Computed values

## Li₆Ba₂Mg₂Ti₆O₁₉ (space group R3̄, rhombohedral)
r2SCAN+U results
calculated direct band gap: 3.76 eV
calculated E_g (with SOC): 3.65 eV

## Al2O3 (space group Pna21)
DFT-r2SCAN results
calculated direct band gap: 5.99 eV
experiment: Al2O3 (α, R-3c): band gap = 8.8 eV (direct)

## NaLaHf₂O₆ (space group Pmn2₁, orthorhombic)
DFT-HSE06 results
calculated direct band gap: 5.74 eV

## orthorhombic LaTaO₄
DFT-HSE06 results
calculated direct band gap: 5.02 eV